compound & symmetry & functional & result \\
\hline
Co$_{8}$RhSe$_{8}$ & Fm$\bar{3}$m & r²SCAN & mean Bader basin volume (Co) 12.1 Å³; mean Bader basin volume (Rh) 16.4 Å³; mean Bader basin volume (Se) 21.9 Å³ \\
LaYMg2 & Fm-3m & r²SCAN & mean Bader basin volume (La) 32.0 Å³; mean Bader basin volume (Y) 24.9 Å³; mean Bader basin volume (Mg) 30.7 Å³ \\
BiCuP$_{2}$Se$_{6}$ & R$\bar{3}$ & r2SCAN+rVV10 & mean Bader basin volume (Bi) 24.2 Å³; mean Bader basin volume (Cu) 16.7 Å³; mean Bader basin volume (P) 15.2 Å³; mean Bader basin volume (Se) 30.1 Å³ \\
CsFeScTe$_{3}$ & P2$_{1}$/m & r2SCAN+rVV10 & mean Bader basin volume (Cs) 38.6 Å³; mean Bader basin volume (Fe) 14.9 Å³; mean Bader basin volume (Sc) 11.8 Å³; mean Bader basin volume (Te) 44.8 Å³ \\
BaTeO3 & P21/c & r2SCAN+rVV10 & mean Bader basin volume (Ba) 23.9 Å³; mean Bader basin volume (Te) 18.6 Å³; mean Bader basin volume (O) 15.5 Å³ \\
chalcopyrite zinc germanium phosphide & - & r²SCAN & mean Bader basin volume (Zn) 14.4 Å³; mean Bader basin volume (Ge) 16.6 Å³; mean Bader basin volume (P) 24.3 Å³ \\
Ca2Pd3AgSb4 & P-4m2 & r²SCAN & mean Bader basin volume (Ca) 15.5 Å³; mean Bader basin volume (Pd) 23.3 Å³; mean Bader basin volume (Ag) 21.1 Å³; mean Bader basin volume (Sb) 27.3 Å³ \\
CH$_{6}$Br$_{3}$CaP & P1 & r2SCAN+rVV10 & mean Bader basin volume (Ca) 13.6 Å³; mean Bader basin volume (C) 13.6 Å³; mean Bader basin volume (P) 8.5 Å³; mean Bader basin volume (H) 7.9 Å³; mean Bader basin volume (Br) 41.9 Å³ \\